Computed values

At the r2SCAN level, SiGe (space group F-43m) doped with N to 1.5×10²¹ cm⁻³ (6.25% substitution of Si) (ordered alloy supercell, periodic charge-neutral doping, pristine r2SCAN lattice constants, SOC not included) (remark: not checked against measurements; one dopant per cell can't show mixed charge states) shows a number of free charge carriers in the host bands per impurity atom of 0.00. According to HSE06 on r²SCAN geometries, an O atom (bonded to 1 In and 3 Zn; 3.36 Å from the defect) at an O vacancy (charge 0; the missing O was bonded to 2 In, 1 Ga and 1 Zn; nearest metals Zn at 1.8 Å, Ga at 1.9 Å, In at 2.6 Å, In at 2.6 Å and Ga at 3.3 Å) in reduced-density amorphous InGaZnO4 (ρ = 4.75 g cm⁻³) (remark: such values missed their lab check; a learned potential made the glass) has a nuclear quadrupole coupling constant C_Q of ¹⁷O of -2.26 MHz.